Calculated properties

4H-SiC (space group P63mc), As on Si's site next to Cl on C's site, 4H polytype, charge -1, C1 but nearly Cs symmetry
functional: PBEsol at r2SCAN's lattice
bond length Cl-Si (the shortest at the defect): 2.160 Å

amorphous Al2O3 with 7.2 F atoms/nm², Cl atom (bonded to Si; one of 2 alike) of intact adsorbed SiHCl3, coverage 0.90 per nm²
functional: r2SCAN+rVV10
remark: one small patch, and a learned potential made the glass; the surface is metastable, as it has a lower form; at best metastable, as a reacted form is lower
bond length Cl-Si: 2.01 Å
height above the adsorbate-free surface's top heavy atom: 0.7 Å